Simulation summary

Mg2InPN4 (space group Pmn21), temperature: 300 K; r²SCAN; median phonon mean free path for heat conduction 360 nm; κ-weighted median phonon speed 4.0 km s⁻¹; median phonon lifetime (heat-carrying modes) 82 ps
SrMnO(BO3) (space group Pnma), temperature: 300 K; r²SCAN+U; median phonon mean free path for heat conduction 24 nm; κ-weighted median phonon speed 3.0 km s⁻¹; median phonon lifetime (heat-carrying modes) 7.2 ps
Hf2ZrNi4Bi2Sb2 (space group I-42m), at 600 K; r²SCAN; median phonon mean free path for heat conduction 46 nm; κ-weighted median phonon speed 2.3 km s⁻¹; median phonon lifetime (heat-carrying modes) 18 ps
BaMnP2S8 (space group P-3), temperature: 600 K; r²SCAN; median phonon mean free path for heat conduction 4.6 nm; κ-weighted median phonon speed 2.2 km s⁻¹; median phonon lifetime (heat-carrying modes) 2.0 ps
monoclinic ScOF (space group P21/c), temperature: 300 K; r²SCAN; median phonon mean free path for heat conduction 10 nm; κ-weighted median phonon speed 3.7 km s⁻¹; median phonon lifetime (heat-carrying modes) 2.8 ps
GdAlO3 perovskite, temperature: 300 K; r²SCAN; median phonon mean free path for heat conduction 83 nm; κ-weighted median phonon speed 3.3 km s⁻¹; median phonon lifetime (heat-carrying modes) 22 ps
SrMg2(AsO4)2 (space group P-1), at 600 K; r²SCAN; median phonon mean free path for heat conduction 12 nm; κ-weighted median phonon speed 3.0 km s⁻¹; median phonon lifetime (heat-carrying modes) 3.3 ps
ordered BeTe0.75Se0.25 (space group P-4m2), temperature: 600 K; r²SCAN; median phonon mean free path for heat conduction 50 nm; κ-weighted median phonon speed 2.2 km s⁻¹; median phonon lifetime (heat-carrying modes) 23 ps
ordered BaAs0.5P0.5 (space group Cm), temperature: 600 K; r²SCAN+rVV10; median phonon mean free path for heat conduction 12 nm; κ-weighted median phonon speed 2.0 km s⁻¹; median phonon lifetime (heat-carrying modes) 5.1 ps
Y2Ag2Se3S (space group Cm), temperature: 300 K; r²SCAN; median phonon mean free path for heat conduction 22 nm; κ-weighted median phonon speed 1.9 km s⁻¹; median phonon lifetime (heat-carrying modes) 12 ps
Sr2FeAlO6 (space group P4/mmm), temperature: 600 K; r²SCAN+U; median phonon mean free path for heat conduction 6.0 nm; κ-weighted median phonon speed 3.5 km s⁻¹; median phonon lifetime (heat-carrying modes) 2.0 ps
Ga2TeS2 (space group I41md), at 300 K; r²SCAN+rVV10; median phonon mean free path for heat conduction 150 nm; κ-weighted median phonon speed 2.0 km s⁻¹; median phonon lifetime (heat-carrying modes) 63 ps